## α-quartz SiO2(0001) with 9.7 geminal silanols per nm², etch step (*O)2SiF(OH) + HF(g) + NH3(g) → (*O)2SiF2 + H2O(g) + NH3(g) (HF replacing OH, with NH3 as the proton's relay), 1.44 nm² cell
RPBE//r2SCAN+rVV10 results
remark: r2SCAN+rVV10 missed its lab check on barriers; a higher saddle may lie on the way; a proton is already shared or passed in the adsorbed state; the saddle covers only a later part of the step; the saddle may be that of another motion
energy barrier from the adsorbed reactants to the transition state: 0.87 eV

## Si(110) terminated with 1 ML H (one per top Si atom) and loaded with 1.6 HF/nm², removal of one surface atom as SiF2(g), A = 1.25 nm² per surface cell
r2SCAN+rVV10 results
remark: not checked against measurements; a rebuilt layer, which a real surface needn't reach; an upper bound
minimum removal energy over the sites sampled, any ligands coming from the surface: 1.83 eV

## tetragonal SrTiO3 (I4/mcm), Ir on Ti's site, charge +1, spin 1, about C1 symmetry
r2SCAN on HSE06 geometries results
remark: some of the distortion may be the host's own
combined contribution of all iridium atoms to the net spin magnetisation: 1.08 electrons
combined contribution of all oxygen atoms to the net spin magnetisation: 0.90 electrons
combined contribution of all strontium atoms to the net spin magnetisation: 0.01 electrons
combined contribution of all titanium atoms to the net spin magnetisation: 0.01 electrons

## the reaction Si(CH3)(OC(CH3)(CHC(CH3)(O)))* → acac* + SiCH3* on Pt(111), acac: acetylacetonate
r2SCAN+rVV10//rev-vdW-DF2 results
remark: not checked against measurements
reaction energy with each species adsorbed separately: 0.60 eV

## diamond(100)-(2×1), with one F on each dimer atom, etch step (*C)2(*CF)CF + F(g) → (*C)2CF2 + *CF• (F• breaking the C-C dimer bond), 1.01 nm² cell
HSE06-D3(BJ)//r2SCAN+rVV10 results
remark: this method missed its lab check on barriers; semilocal DFT tends to lower or remove radicals' barriers
intrinsic activation energy (relative to the adsorbed reactant): 2.82 eV
E_TS relative to the separated reactants: 2.80 eV
E_a,rev: 1.30 eV

## SrTiO3-based perovskite alloy with 4 Bi on the Sr sublattice and 4 Sc on the Ti sublattice per 8 formula units, Cc structure, single quasi-random supercell, no applied stress, pseudo-cubic axes a, b, c from shortest to longest
r2SCAN+rVV10 results
remark: not checked against measurements; the cell is polar, so this may be a frozen ferroelectric's response; omits the quantum motion that keeps real SrTiO3 non-polar; includes local shifts around the defects
ionic polarization calculated from formal charges: 47.2 μC/cm2

## Ga2O3 in the amorphous state, H atom (neighbours Ga at 1.52 Å (which has 3 O); nearest O at 2.44 and 2.44 Å) at an O vacancy holding two H (charge 0; as two H on metals; the missing O was bonded to 3 Ga; nearest metals Ga at 1.9 Å, Ga at 2.2 Å, Ga at 2.6 Å, Ga at 2.7 Å and Ga at 2.9 Å)
r2SCAN results
remark: such values missed their lab check, which had only other elements; a learned potential made the glass
nuclear quadrupole coupling constant C_Q of ²H: 0.093 MHz
quadrupolar asymmetry parameter η_Q: 0.09

## Pd diffusion along the Σ11 (113)[1-10] symmetric tilt grain boundary in fcc Ir
PBEsol results
remark: the same calculation in r2SCAN missed its lab check
E_segr vs the solute in its ground-state site in bulk Ir (<0 = bound): -0.22 eV

## amorphous InZnO_x (In/Zn = 1/5), Zn atom (with a share of the trapped electrons; neighbours O at 1.97, 2.00 and 2.05 Å; nearest metal In at 2.55 Å; 1.98 Å from the defect) at an O vacancy with one H 4.0 Å away (charge -1; as H on metal; the missing O was bonded to 4 Zn; the metals nearest to the vacant site are In at 1.9 Å, Zn at 2.0 Å, Zn at 2.0 Å, Zn at 2.0 Å and In at 3.2 Å)
r2SCAN results
remark: not checked against measurements; a learned potential made the glass; it may ionize in a larger cell; metals trap two of the electrons, and in HSE06 such forms are almost never as stable as charge +1; without the cell's charged background, about 0.2 eV higher per unit of positive charge; with the core hole its sign may differ
initial-state Zn 1s binding energy relative to the average for zinc in the defect-free film: 0.59 eV
initial-state Zn 1s core-level binding energy shift relative to the same atom in the defect-free structure: 0.51 eV

## polar orthorhombic Hf0.5Zr0.5O2 whose cation sites are 3.12% Al and 3.12% Gd, with 1.56% of the O sites vacant to compensate, zero stress, one Hf15Zr15AlGdO63 special quasirandom structure (SQS)
r2SCAN results
tr(ε^S)/3 (static, relative): 24.0
static relative permittivity ε_r along the long axis a at constant strain: 19.9
ε_b at fixed strain (static): 25.8
ε_cc(0) at fixed strain, c being the polar axis: 26.3

## HfO2 + 6.25 at.% Sn (cation basis), orthorhombic Pbca, antipolar, on a (001) polar-phase template at 0% epitaxial strain, in its own energetically favored orientation, one Hf30Sn2O64 quasirandom configuration
r2SCAN+rVV10 results
Sn effective coordination number: 6.9
average first-shell bond length of Sn: 2.127 Å
Hf effective coordination number: 6.9
average first-shell bond length of Hf: 2.133 Å
O effective coordination number: 3.5
average first-shell bond length of O: 2.131 Å

## ZnInGaO4 (indium gallium zinc oxide) (R3m), As(In), ordered host, 1×10²⁰ defects per cm³ in charge state +2, excluding free-carrier scattering
HSE06 (partly with r2SCAN force constants) + T-matrix and Boltzmann transport results
remark: the same calculation in r2SCAN missed its lab check on dopants that give free carriers; the defect's scattering is probably a little low; the real, disordered material conducts heat much less well
mean phonon-defect scattering rate τ⁻¹ at 0.5 THz from the force-constant perturbation V_K alone: 0.026 ns⁻¹
mean phonon-defect scattering rate τ⁻¹ at 1 THz from the force-constant perturbation V_K alone: 0.40 ns⁻¹
mean phonon-defect scattering rate τ⁻¹ at 1.5 THz from the force-constant perturbation V_K alone: 2.0 ns⁻¹
mean phonon-defect scattering rate τ⁻¹ at 2 THz from the force-constant perturbation V_K alone: 6.4 ns⁻¹